Q: What does r²SCAN+rVV10 give for Cu(100) under 3% of biaxial compression?
A: The vacuum work function is 4.70 eV.

Q: What does ωB97M-V/SMD//B3LYP-D4 with no outer waters give for aqueous [RuF3(H2O)3]⁺ (octahedral, triplet)?
A: The highest occupied orbital eigenvalue ε_H is -11.339 eV, the E_LUMO (possibly a diffuse state) is -2.314 eV, the implicit-solvent free energy of solvation is -430.0 kJ/mol and the electric dipole moment μ (centre-of-mass origin) is 10.59 D.

Q: What does r²SCAN give for Ir_i in alpha-quartz SiO2 (lowest-energy structure taken separately for each charge) (remark: not checked against measurements)?
A: The charge-state transition level (+1/0) referenced to the VBM is 3.07 eV, the rate of change with pressure of E_T − E_V for the (+1/0) level is 55 meV/GPa and the shift per unit pressure of the (+1/0) trap depth measured from the conduction band edge, E_C − E_T is 38 meV/GPa.

Q: What does r²SCAN+rVV10//rev-vdW-DF2 give for the elementary step Ru(cyclo[C(CHCH3)CHCHCHCH])(ads) → Ru(ads) + cyclo[C(CHCH3)CHCHCHCH](ads) on the Ru(10-11) surface (remark: this method puts whole depositions too far uphill)?
A: The ΔE of reaction with adsorbates at infinite separation is -0.29 eV.

Task: estimate the r²SCAN+rVV10 result for a wurtzite GaN (10-10) slab model (space group P63mc, 6 cation layers, no substrate) (1 adsorbed H2O per face in a 2×1 cell (33 Å²)) (remark: not checked against measurements).
Answer: polar displacement ratio u_mid/u_bulk (mid-film component along u_bulk) 100 %, magnitude of the in-plane cation–anion polar displacement at the film center 0.641 Å and magnitude of the out-of-plane cation–anion polar displacement at the film center 0.000 Å

Q: What does harmonic transition-state theory on optB88-vdW//rev-vdW-DF2 give for the reaction NHNH* → NHN* + H* on Ir(111) (remark: the same calculation in rev-vdW-DF2 missed its lab check on barriers)?
A: The log10 of the forward rate constant in s⁻¹ at 200 °C is 5.3, the log10 of the forward rate constant in s⁻¹ at 300 °C is 6.7, the log10 of the forward rate constant in s⁻¹ at 400 °C is 7.6, the log₁₀(k_−1/s⁻¹), reverse step, per site with θ = 1 for each reacting adsorbate, T = 300 °C is 4.5 and the log10 of the reactive sticking coefficient at 300 °C is 0.0.

Task: estimate the DD-PBE0 on HSE06 geometries result for Cu on Zr's site in monoclinic ZrO2 (P21/c) (charge -2, spin 1/2, about C1 symmetry, nucleus: O with 1 Cu at 1.94 Å and 2 Zr at 2.01 to 2.11 Å, 1.94 Å from the atom with the most spin).
Answer: ¹⁷O isotropic hyperfine coupling constant -44.9 MHz, anisotropic ¹⁷O hyperfine coupling constant b (A∥ = a + 2b) -12.1 MHz, C_Q(¹⁷O) -2.24 MHz and ∫(ρ↑ − ρ↓) dV over the atom's Voronoi cell 0.070 electrons

Q: What does a mean-field microkinetic model on rev-vdW-DF2 (worse than guessing on published processes) give for thermal ALD of Rh on Rh(111) from Rh(acac)3, then O3, then H2 (doses: 10 Pa for 2 s then 100 Pa for 10 s then 100 Pa for 10 s, with 5 s purges, acac: acetylacetonate) (remark: this model missed its lab check; the model has no sink for the precursor's carbon, so any that stays limits growth; no sign that the precursor is stable; the precursor may go on decomposing, so the real window may end far lower; the film may be impure)?
A: The maximum ALD window temperature in a 50–400 °C scan is 400 °C.

Task: estimate the r²SCAN result for Os_Ga in InGaZnO4 (P2/m) (ordered cations, spin moment of 2 μB in the +1 charge state and 3 μB in the 0 charge state) (remark: a lower electronic state was found; one charge would lose its carrier to a band; from an extrapolated curve; such barriers missed their lab check, and real ones can be far lower).
Answer: Marcus electron-capture barrier, q = +1 0.32 eV and hole capture barrier from Marcus theory (initial charge state 0) 0.23 eV

Q: What does r²SCAN give for a Ti atom (bonded to 4 N at 2.00 to 2.12 Å and 1 O at 2.17 Å; 2.3 Å from the defect's centre; in the electrode's outer plane) at an N vacancy (in the electrode's outer plane) in a stack of TiN(001)/a-HfO2/TiN(001) stack (remark: one small model of the interface; the stack has a lower, rebuilt form)?
A: The ground-state QTAIM charge of Ti is 1.68 e.

Q: What does rev-vdW-DF2 give for MoOF3(ads) → MoOF2(ads) + F(ads) on the Mo(111) surface (remark: this method puts whole depositions too far uphill)?
A: The ΔE of reaction with adsorbates at infinite separation is -0.53 eV.

Task: estimate the one-shot HSE06 on r²SCAN+rVV10 orbitals and geometries result for an unsupported (-111) nanosheet comprising 10 cationic layers of m-HfO2 (P21/c) (unpassivated) (remark: not checked against measurements).
Answer: surface energy γ (mean of both faces) 1.12 J/m^2 and energy with respect to the bulk monoclinic (P21/c) phase 152.7 meV per cation

Q: What does HSE give for La2Te5 (Cmcm) (after r2SCAN structural relaxation, unit cell with a < c < b) (remark: without dispersion, so weakly bound layers or chains may lie too far apart)?
A: The G/A (ballistic) across (111) is 0.346 ×10¹⁵ S/m².

Task: estimate the HSE result for Pt_Ti in anatase (TiO2) (remark: a charge may not be stable).
Answer: emission linewidth at 300 K for electron capture by the +1 charge state 0.58 eV

Q: What does ωB97X-D3(BJ) give for the transition state of the gas-phase silylation Ru(C2H5)Cp(CO)2 + SiH4 → Ru(C2H5)(SiH3)(CO)2 + CpH (S = 0 pathway)?
A: The bond-breaking Ru···C distance is 2.19 Å, the Mayer bond order of the breaking Ru–C bond is 1.17, the bond-breaking H···Si distance is 2.08 Å, the Mayer bond order of the breaking H–Si bond is 0.18, the r(Ru–Si) for the bond being formed is 2.43 Å and the Ru–Si Mayer bond order (forming bond) is 0.72.

Q: What does scalar-relativistic CCSD(T) give for a pair of neutral Nb and W atoms in vacuum (lowest-energy state found, with respect to the isolated atoms) (remark: not checked against measurements; lacks spin-orbit coupling, which matters here)?
A: The pair interaction energy at an interatomic distance of 1.8 Å is -3.244 eV.

Q: What does r²SCAN+rVV10//rev-vdW-DF2 give for N(CH3)2 ligand loss from adsorbed Al(N(CH3)2)(acac) giving surface-bound Al(acac) and N(CH3)2 species on NiAl(110) (Al/Ni-terminated) (acac: acetylacetonate) (remark: the same calculation in rev-vdW-DF2 missed its lab check)?
A: The energy barrier for the surface reaction from the adsorbed initial state is 1.25 eV.

Task: estimate the optB88-vdW//rev-vdW-DF2 result for the reaction chain-C6* → CCCCC* + C* on Al/Co-terminated CoAl(110) (chain-C6: a chain of bare carbon atoms) (remark: not checked against measurements).
Answer: ΔE of reaction with adsorbates at infinite separation 0.17 eV

Q: What does rev-vdW-DF2 give for dissociation of adsorbed SiH3CH2CHCH2 into adsorbed SiH2CH2CHCH2 and an adsorbed H atom on Si-terminated IrSi(011) (axes b < a < c) (remark: not checked against measurements; a pose with a barely broken bond is lower)?
A: The ΔE of reaction with adsorbates at infinite separation is -1.59 eV.

Q: What does r²SCAN+rVV10 give for one Ti atom on defect-free freestanding single-layer 1H-MoTe2 (where the adatom comes to rest) (remark: this method missed its lab check)?
A: The out-of-plane distance from the centre plane of the sheet is 3.39 Å.

Q: What does optB88-vdW//rev-vdW-DF2 give for splitting of AlH(CH3)2Br* into AlH(CH3)Br* + CH3* on the mixed aluminum/scandium-terminated Al3Sc(111) surface (remark: the same calculation in rev-vdW-DF2 missed its lab check; only an estimate, as no saddle converged; further bonds break past the saddle)?
A: The energy barrier for the surface reaction from the adsorbed initial state is 1.04 eV.

Task: estimate the HSE result for hydrogen interstitial defect in amorphous In-Ga-Zn oxide of metal composition In:Ga:Zn = 1:2:1 (site average) (remark: a learned potential made the glass; not checked against measurements; some of its traps are shallow in r2SCAN, and may ionise in a larger cell).
Answer: energy of a hydroxyl with two nearby trapped electrons relative to the hydride in charge state -1 -0.28 eV

Task: estimate the LAK on r²SCAN geometries result for an O atom (bonded to 3 Ga at 1.85 to 1.86 Å) in a-In–Ga–Zn–O with cation ratio In:Ga:Zn = 1:3:2 (undefected host, quenched structure no. 7) (remark: such values missed their lab check; a learned potential made the glass).
Answer: oxygen-17 quadrupolar coupling C_Q 5.09 MHz

Task: estimate the rev-vdW-DF2 result for SiMe2(NMe2)2 adsorbed on Co(0001), with a full layer of H in fcc hollows (coverage 1.19 per nm², reacted: SiC6H19N2 (with H from the surface, unbound)) (remark: not checked against measurements; other products may be lower).
Answer: reactive adsorption energy relative to the gas-phase molecule (negative = exothermic) -0.59 eV

Task: estimate the transition-state theory on rev-vdW-DF2//r²SCAN+rVV10 result for the etch step H2O2(g) → H2O (near the surface, with no covalent bond to it) + O (on its neighbour Si and the site's own Si), with the surface's Si-Si (the named bond) parted (the first reaction of H2O2 near the Si-Si back bond of (*Si)2Si(OH)2; once the site has reacted with 1 H2O) on Si(100)-(2×1) surface with every surface dimer terminated by one H per atom (1.18 nm² slab cell) (remark: r2SCAN+rVV10 missed its lab check on barriers; another bond may react more easily).
Answer: log10(rate/s⁻¹) per free site, from the gas at 1 Torr and 25 °C -0.5, log10(rate/s⁻¹) per free site, from the gas at 1 Torr and 250 °C 0.2, log10(rate/s⁻¹) per free site, from the gas at 1 Torr and 600 °C 0.8, log10 of the unimolecular rate constant in s⁻¹ at 25 °C, adsorbed state to transition state 2.4, log10 of the unimolecular rate constant in s⁻¹ at 250 °C, adsorbed state to transition state 6.6 and log10 of the unimolecular rate constant in s⁻¹ at 600 °C, adsorbed state to transition state 9.0

Q: What does r²SCAN give for a freestanding (110) thin film (t = 1.84 nm) of CuAl2 (I4/mcm) (atomic layers: 17, termination: Al on both faces, as-cut spacing to next Al layer: 1.35 Å, adsorbate: ordered N on top face, coverage: 4.9 atoms/nm²)?
A: The relaxed interlayer distance between layers 1 and 2 from the top is 1.236 Å, the relaxed interlayer distance between layers 2 and 3 from the top is 0.994 Å and the relaxed interlayer distance between layers 3 and 4 from the top is 0.827 Å.

Q: What does LAK with a full core hole on r²SCAN geometries give for an O atom (of a hydroxyl; neighbours In at 2.08 Å (which has 5 O), In at 2.13 Å (6 O); H at 0.970 Å; 0.97 Å from the defect) at interstitial H (charge +1; as a hydroxyl; nearest metals In at 2.5 Å, In at 2.7 Å, Ga at 2.7 Å, In at 2.8 Å and In at 2.9 Å) in a-In–Ga–Zn–O with cation ratio In:Ga:Zn = 10:1:1 (remark: such values missed their lab check; a learned potential made the glass; includes a lasting rearrangement of the glass)?
A: The defect-induced shift of the same atom's O K-edge onset is 2.15 eV and the O K-edge absorption centroid shift relative to the same atom without the defect is 1.05 eV.

Task: estimate the r²SCAN+rVV10 result for Y–Sc co-doped polar o-phase HfO2 (Pca2_1) with Y on 3.12% and Sc on 3.12% of cation sites, compensated by vacancies on 1.56% of O sites (zero pressure, single Hf30YScO63 SQS realization, lowest switching path found with all atoms free to move independently, 32 f.u.).
Answer: average volume per cation in the transition-state structure 33.07 Å^3 and calculated band gap (at the transition state) 3.90 eV

Task: estimate the r²SCAN+rVV10 result for a vacuum-separated Hf0.5Zr0.5O2 (101) slab containing 5 cation planes and constructed from the tetragonal structure (space group P42/nmc) (hkl for a 3.6 × 3.6 × 5.2 Å cell, Hf/Zr planes alternating, 2 × (O → 2 F) per face per 45 Å²) (remark: not checked against measurements).
Answer: mean bond length of F bound to 1 cation (at the face with the higher vacuum level) 1.89 Å, mean Bader charge of F bound to 1 cation (at the face with the higher vacuum level) -0.66 e, average metal–fluorine bond distance for F bonded to 3 cations on the side with the higher vacuum level 2.33 Å, mean Bader charge q_B of fluorine with 3 cation neighbours at the face where the vacuum level is higher -0.77 e, average metal–oxygen bond distance for O bonded to 3 cations on the side with the higher vacuum level 2.12 Å and mean Bader charge q_B of oxygen with 3 cation neighbours at the face where the vacuum level is higher -1.29 e

Task: estimate the ωB97M-V//ωB97X-D3(BJ) result for the gas-phase dissociation Si(NH2)⁺ → Si + NH2⁺ (remark: not checked against measurements).
Answer: reaction energy for dissociation at 0 K 8.91 eV

Task: estimate the optB88-vdW//r²SCAN+rVV10 result for the reaction [C2H5O]* + Ru(EtCp)2 → EtCp* + [C2H5O]Ru(EtCp) (Ru(EtCp)2 = bis(ethylcyclopentadienyl)ruthenium) at a full inhibitor layer of ethanol (bound by EtOH + OH* → C2H5O* + H2O; 5.4 per nm²), less one molecule per cell, on amorphous Al2O3 with 7.2 OH per nm² (1.11 nm² cell) (remark: not checked against measurements; a higher saddle may lie on the way; from a constrained structure, not a true saddle; one patch of a glass that a learned potential made; the products lie above the transition state; the slab has a lower form).
Answer: transition-state energy relative to the separated reactants 2.99 eV

Task: estimate the CCSD(T)//ωB97X-D3(BJ) result for the gas-phase dissociative ionization e⁻ + B(OMe)2 → B(OMe) + OCH3⁺ (rearranged) + 2 e⁻ (remark: not checked against measurements).
Answer: thermodynamic energy threshold E_thr at 0 K 10.70 eV